DFT results

We ran RPBE//r²SCAN+rVV10 on the reaction 2 As (top layer) → As2(g) + a dimer vacancy (desorption of a group V dimer) at the two atoms of one dimer (bare As and bare As) on clean GaAs(001)-β2(2×4), strained by +3.0% in its plane (the dimer is a top one, 2.71 nm² cell) (remark: not checked against measurements; for the first to leave a perfect terrace) and found that its overall reaction energy, products separated is 2.42 eV.
We ran r²SCAN+rVV10 on the reaction Ru(tmm)(CO)3 → Ru(tmm)(CO)2* + CO (Ru(tmm)(CO)3 = tricarbonyl(trimethylenemethane)ruthenium) at a full inhibitor layer of (dimethylamino)trimethylsilane (bound by SiMe3(NMe2) + H* → SiC3H9* + C2H7N; 2.8 per nm²), less one molecule per cell, on Cu native-oxide surrogate, Cu$_{2}$O(100) with 5.6 bridging OH per square nanometer (1.43 nm² cell) (remark: not checked against measurements) and found that its ΔE‡ relative to the separated reactants is 0.93 eV, its activation energy from the adsorbed state is 1.69 eV, its E$_{TS}$(inhibited) − E$_{TS}$(uninhibited), each at its best site is 0.46 eV, its ΔE$_{rxn}$ (separated reactants → adsorbed products) is 0.62 eV and its energy of the separated products relative to the separated reactants is 0.88 eV.
We ran r²SCAN+rVV10 on one CO2 molecule in glassy phosphosilicate network of composition Si$_{32}$P$_{4}$O$_{74}$ with 0.125 P atoms per Si (at one cell's lowest site, centred 2.98 Å from the nearest atom of the undisturbed glass, closest contact C to O 2.97 Å) (remark: not checked against measurements; the glass is a bond-switching model) and found that its gas insertion energy E$_{ins}$ (w.r.t. the free gas, negative for binding) is -0.54 eV and its zero-point vibrational energy (ZPVE) correction to the solution energy is 0.02 eV.
When wurtzite Al0.75Sc0.25N with Lu on 4.17% of the cation sites (stress-free, one quasi-random Al34Sc12Lu2N48 cell, single domain) is calculated with r²SCAN+rVV10 (remark: not checked against measurements), the stiffness tensor element c$_{11}$ is 318 GPa, the stiffness tensor element c$_{12}$ is 148 GPa, the stiffness tensor element c$_{13}$ is 130 GPa, the stiffness tensor element c$_{33}$ is 239 GPa and the stiffness tensor element c$_{44}$ is 102 GPa.